compound; case; method; remark; result
Mo substituting for Ti at the C54-TiSi2(111)/Si(001) interface; 1.12×10¹⁴ atoms/cm²; DFT-HSE06; "an idealized interface; the same calculation in r2SCAN failed its lab check"; "energy relative to the main interface site (in place of Ti, in the third atomic layer of C54-TiSi2) 0.00 eV; energy relative to the main interface site (in place of Ti, in the interior of C54-TiSi2) 0.07 eV"
2D heterostructure MgAl2S4/WS2; -; r²SCAN+rVV10; -; "binding energy 14.77 meV/Å²; spacing 3.38 Å; interface dipole -0.089 eV"
Al0.4375Ga0.5625As–Hg0.1875Zn0.5Mg0.3125S heterointerface (substrate: GaAs(110)); -; HSE06 + spin-orbit coupling; this method failed a lab check: barrier for electrons; electron barrier from the first layer into the second -0.628 eV
Ga2O3(0001) (corundum type) with a Ni(001) overlayer; -; r²SCAN+rVV10; this method failed a lab check: a work of adhesion's change between two substrates; "work of separation 1.88 J/m²; work of adhesion (at most twice the metal's surface energy) 1.88 J/m²; contact angle 111 degrees"